Formula	Symmetry	Case	Functional	Calculated bandgap energy [eV]
orthorhombic intermetallic RuPdInGa	No. 47	-	hybrid DFT (HSE06)	0.0
Mg2Si2PSbAs2	C2	+1.5% biaxial strain in the (001) plane	hybrid DFT (HSE06)	1.6